MN12-L gives rock-salt AlN (uniaxial [001] strain of +1.5%) a hole effective mass mh* harmonically averaged over directions of 0.620 m₀.